DFT results

r2SCAN+D3(BJ) run on orthorhombic RbCa₂Cl₅ (Immm, orthorhombic) finished: static relative permittivity = 7.4
r2SCAN run on YInS3 (Pnma) finished: static relative permittivity = 23.8
PBEsol run on tetragonal Al₂Te₅ (I4/m, tetragonal) finished: static relative permittivity = 21.5
r2SCAN run on In3Al2P5 (I-4m2), +1% biaxial strain in the (001) plane finished: static relative permittivity = 11.4
r2SCAN run on monoclinic Sr₂Ca₄Te₅Se (C2/m, monoclinic) finished: static relative permittivity = 11.7
PBEsol run on Cs2HgClBr3 (Immm), -0.5% biaxial strain in the (100) plane finished: static relative permittivity = 11.8
r2SCAN+D3(BJ)-ATM run on monoclinic SnHfSi₂O₇ (C2, monoclinic) finished: static relative permittivity = 28.7
PBEsol run on tetragonal NaBeP (P4/nmm, tetragonal) finished: static relative permittivity = 12.6
PBEsol run on monoclinic Li₂Ga₂S₃Se (C2, monoclinic), +4.5% shear strain between [001] and [010] finished: static relative permittivity = 8.1
r2SCAN run on orthorhombic Cs₂SnBr₂Cl₂I₂ (Fmmm, orthorhombic) finished: static relative permittivity = 6.9
r2SCAN+D4 run on RbO2Cl (Cmcm), +1% biaxial strain in the (001) plane finished: static relative permittivity = 5.5
r2SCAN run on rhombohedral SrLi₆F₈ (R3̄, rhombohedral) finished: static relative permittivity = 6.3